DFT results

At the one-shot HSE06 on r2SCAN+rVV10 orbitals and geometries level, a free-standing (100) film of 6 cation layers cut from cubic (Fm-3m) HfO2 (bare, held to its symmetry) (remark: not checked against measurements; keeps its phase only while its symmetry is held; the k-mesh can miss a band edge) shows an electron affinity (from the bulk band edge, mean of both faces) of 3.39 eV. According to r2SCAN+rVV10, a slab model of the orthorhombic Pca21 Hf0.5Zr0.5O2 (100) surface (free-standing, 6 cation layers) (both faces modified, each with 2 × (2 F replacing one O) per 26 Å² cell, Hf and Zr occupying alternate planes, polar along c) (remark: not checked against measurements; the k-mesh can miss a band edge) has an electron affinity (from the bulk band edge, polarization's positive face) of 4.87 eV and an electron affinity (from the bulk band edge, polarization's negative face) of 4.98 eV. According to r2SCAN+rVV10, a free-standing (210) film of 7 cation layers cut from antipolar orthorhombic (Pbca) ZrO2 (indexed on a 10.1 × 5.3 × 5.1 Å cell, bare) (remark: not checked against measurements; the k-mesh can miss a band edge) has an electron affinity (from the bulk band edge, face with the higher vacuum level) of 2.02 eV and an electron affinity (from the bulk band edge, face with the lower vacuum level) of 1.89 eV.